Calculated properties

Within optB88-vdW//r2SCAN+rVV10, MoO2Cl2 adsorbed on a full inhibitor layer of aniline (bound by aniline → C6H6N* + ½ H2; 2.0 per nm²), less one molecule per cell, on bare W(110) slab (1.48 nm² surface unit cell) (remark: not checked against measurements) is found to have a ΔE$_{ads}$ for the molecularly adsorbed state (negative = stable) of -4.53 eV.